First-principles data

Formula  Space group  Functional  Calculated Eg (direct) [eV]  Median optical transition energy [eV]
Cs2Cu2SnTe4  C222  HSE06  0.852  4.907